First-principles data

[r2SCAN meta-GGA] HfO2 (Pca2_1, orthorhombic), substitutional arsenic on the hafnium site: Bader charge of the As atom in charge state +1 = 2.79 e, Bader charge of the As atom in charge state -1 = 1.86 e
[r2SCAN meta-GGA] B-Ta2O5, substitutional arsenic on the tantalum site: Bader charge of the As atom in charge state +2 = 2.88 e, Bader charge of the As atom in charge state 0 = 2.90 e, Bader charge of the As atom in charge state -2 = 1.94 e
[r2SCAN meta-GGA] ferroelectric LiTaO3 (R3c), As on Li's site: Bader charge of the As atom in charge state +4 = 2.86 e, Bader charge of the As atom in charge state +2 = 1.81 e
[r2SCAN meta-GGA] 4H-SiC, substitutional arsenic on the carbon site, on the 2b site with 4 Si neighbours at a mean 1.88 Å: Bader charge of the As atom in charge state +1 = -2.04 e
[r2SCAN meta-GGA] tetragonal GeO2, substitutional arsenic on the germanium site: Bader charge of the As atom in charge state +1 = 2.94 e
[r2SCAN meta-GGA] beta-Si3N4, substitutional arsenic on the nitrogen site, on the 6h site with 3 Si neighbours at a mean 1.74 Å (remark: this charge state isn't settled): Bader charge of the As atom in charge state -4 = -1.37 e
[r2SCAN meta-GGA] rutile MgF2, substitutional arsenic on the magnesium site (remark: this charge state isn't settled): Bader charge of the As atom in charge state +3 = 3.30 e
[r2SCAN+rVV10] zincblende GaSb, substitutional arsenic on the gallium site: Bader charge of the As atom in charge state +2 = -0.34 e, Bader charge of the As atom in charge state +1 = -0.26 e, Bader charge of the As atom in charge state 0 = -0.19 e
[r2SCAN meta-GGA] ZrHfO4 (P-1, triclinic), substitutional arsenic on the hafnium site, an ordered alloy: Bader charge of the As atom in charge state +1 = 2.78 e, Bader charge of the As atom in charge state -1 = 1.87 e
[r2SCAN meta-GGA] TiZrPb2O6 (R3m, rhombohedral), substitutional arsenic on the oxygen site, on the 9b site with 1 Zr + 1 Ti + 1 Pb neighbours at a mean 2.19 Å: Bader charge of the As atom in charge state +5 = 1.39 e, Bader charge of the As atom in charge state +3 = 0.73 e, Bader charge of the As atom in charge state -1 = -1.12 e
[r2SCAN meta-GGA] cubic Sc2O3 (Ia-3), As on Sc's site, on the 8a site with 6 O neighbours at a mean 2.12 Å: Bader charge of the As atom in charge state +2 = 2.85 e, Bader charge of the As atom in charge state 0 = 1.76 e
[r2SCAN meta-GGA] wurtzite GaN (P63mc), As on N's site: Bader charge of the As atom in charge state +2 = -0.68 e, Bader charge of the As atom in charge state +1 = -0.80 e, Bader charge of the As atom in charge state 0 = -1.02 e
[r2SCAN meta-GGA] YAG (Y3Al5O12) (Ia-3d), interstitial As (remark: the guest may have taken a host atom's site; this charge state isn't settled): Bader charge of the As atom in charge state -3 = -1.98 e
[r2SCAN meta-GGA] Zn4SeS3 (P-43m, cubic), substitutional arsenic on the selenium site, an ordered alloy: Bader charge of the As atom in charge state -1 = -0.85 e
[r2SCAN meta-GGA] cubic CaF2, substitutional arsenic on the fluorine site: Bader charge of the As atom in charge state +4 = 2.10 e, Bader charge of the As atom in charge state +3 = 1.43 e, Bader charge of the As atom in charge state +2 = 0.73 e, Bader charge of the As atom in charge state +1 = 0.04 e, Bader charge of the As atom in charge state 0 = -0.57 e, Bader charge of the As atom in charge state -1 = -1.25 e
[r2SCAN meta-GGA] Si2ON2 (Cmc21), interstitial As: Bader charge of the As atom in charge state +3 = 1.53 e, Bader charge of the As atom in charge state +2 = 1.04 e, Bader charge of the As atom in charge state +1 = 0.47 e, Bader charge of the As atom in charge state 0 = 0.03 e, Bader charge of the As atom in charge state -1 = -0.62 e, Bader charge of the As atom in charge state -3 = -1.63 e